{"formula": "InO6SbSc2", "sg": "R3, no. 146", "xc": "LAK", "mean electron effective mass [m_e]": 1.76}
{"formula": "C2N2S2Se", "sg": "Pnma, no. 62", "case": "pressure: 1 GPa", "xc": "HSE06+D3(BJ)", "mean electron effective mass [m_e]": 0.73}
{"formula": "As2S3", "sg": "P2_1/m, no. 11", "xc": "LDA", "mean electron effective mass [m_e]": 0.21}
{"formula": "C8H6F4", "sg": "P-1, no. 2", "xc": "rVV10", "remark": "doubtful", "mean electron effective mass [m_e]": 2.39}
{"formula": "Cl", "sg": "Pbca, no. 61", "case": "pressure: 8 GPa", "xc": "rVV10", "remark": "doubtful: it relaxed to a cell whose proportions differ from the given one's by over 8%", "mean electron effective mass [m_e]": 0.92}
{"formula": "GaIn2SSe2", "sg": "P3m1, no. 156", "case": "shear strain of +2.4% between the [1-100] and [0001] directions", "xc": "rev-vdW-DF2", "mean electron effective mass [m_e]": 0.07}
{"formula": "AgInMgTe3", "sg": "Cm, no. 8", "xc": "PBEsol", "mean electron effective mass [m_e]": 0.07}
{"formula": "C10H6Se2", "sg": "P-1, no. 2", "case": "pressure: 0.5 GPa", "xc": "r2SCAN+D3(BJ)", "mean electron effective mass [m_e]": 1.30}
{"formula": "N2SSeSr5", "sg": "Cm, no. 8", "xc": "PBEsol", "mean electron effective mass [m_e]": 0.25}
{"formula": "C6H2B2Cl2O4", "sg": "P-1, no. 2", "xc": "vdW-DF2", "remark": "doubtful", "mean electron effective mass [m_e]": 3.06}
{"formula": "Ca2ClN", "sg": "R-3m, no. 166", "case": "shear strain of +4.5% between the [1-100] and [11-20] directions", "xc": "TPSS", "remark": "doubtful", "mean electron effective mass [m_e]": 0.58}
{"formula": "Ge2InLuO7", "sg": "C2/m, no. 12", "xc": "PBEsol", "mean electron effective mass [m_e]": 0.33}